{"formula": "gaseous V(NtBu)F3⁺", "case": "doublet, cation of: (tert-butylimido)trifluorovanadium", "xc": "ωB97X-D3(BJ)", "remark": "the ion is at best metastable", "R_V–N [Å]": 1.790, "min. V-F distance (centre to ligand) [Å]": 1.681, "center-to-ligand d_max(V–F) [Å]": 1.704, "smallest angle between two V–F bonds at the same V atom [deg]": 108, "maximum bond angle θ(F-V-F) [deg]": 123, "θ_min(F–V–N) [deg]": 104}